Computed values

According to r2SCAN, a neutral V_Zn center (site 2 of 4) in ordered Cd0.5Zn0.5Te (#1) (32-atom cell, from the pure elements) has a ΔEf of 2.67 eV.
At the HSE06+D3(BJ) level, Pt1 S4 Te1 (#2) shows an average volume per atom of 20.5 Å³/atom.
At the r2SCAN level, a neutral B_i center in Co1 Pd8 (#139) (27-atom cell) shows a maximum atomic displacement in the host lattice of 0.086 angstrom.
At the r2SCAN level, a Ca_Sc center in orthorhombic perovskite ScAlO3 (1 in 8) shows a ΔE_sub of 4.35 eV.
According to PET-OMat-S (machine-learned potential), a neutral Al_Y center (13-fold site) in Al3 N2 Y9 (#164) (28-atom cell, from the pure elements) has a ΔEf of 0.36 eV.
At the r2SCAN level, Fe6 Ga1(0001) surface (#166) (11.4 Å film) shows a workfunction of 3.73 eV.
According to r2SCAN, a neutral Sc vacancy (site 2 of 2) in ScAuOSe (P21) (32-atom cell, from the pure elements) has a ΔEf of 7.03 eV.
At the r2SCAN+D3(BJ) level, a free-standing 2D crystal of Se2 Sn1 Zn1 (#186) (2 layers) shows an energy of cleavage of 0.35 J/m2.
At the HISS level, In2 La3 Zn1(10-10) surface (#164) (9.4 Å film) shows a calculated energy band gap of 0.00 eV.
At the PBEsol level, Ag1 Ni1 Sr3(010) surface (#12) (8.2 Å film) (remark: doubtful: the cells may differ in a second way, such as a distortion that only some of them made, so their differences needn't come from the stated change) shows a density of electronic states g(E) within roughly 0.2 eV on either side of the Fermi level of 0.764 states/eV per atom.
At the r2SCAN+SOC level, Ba1 In1 P1(100) surface (#62) (7.6 Å film) (remark: doubtful) shows a density of electronic states g(E) within roughly 0.2 eV on either side of the Fermi level of 0.310 states/eV per atom.
At the HISS level, the (110) surface of TiO2-II (Pbcn) (3.5 Å film) shows an electron affinity χ of 3.71 eV. Experiment gives TiO2 (phase not stated) an electron affinity of 4.8 eV (single crystal, (110) face, derived from measured work function minus bulk Fermi level depth, UPS and conductivity).
At the r2SCAN level, a neutral H_i center in Ag1 Sc4 Zn5 (#123) (40-atom cell, from the pure elements) shows a ΔEf of -0.17 eV.
At the HSE06 level, a Sn_Ga center in Ga1 Mg8 (#139) (1 in 8) shows a density of electronic states g(E) within roughly 0.4 eV on either side of the Fermi level of 0.331 states/eV per atom.
According to r2SCAN, Cd2 Cu1 Ga1 S4(010) surface (#8) (7.8 Å film) has a mean nearest-neighbour (NN) spacing of 2.297 angstrom, a vertical distance between the film's topmost and bottommost nuclei of 6.842 angstrom and a minimum nearest-neighbour distance of 2.198 angstrom.
According to r2SCAN, a neutral V_Lu center (next to 2 S and 4 Se) in ordered LuSe0.75S0.25 (#221) (32-atom cell, from the pure elements) has a ΔEf of -0.46 eV.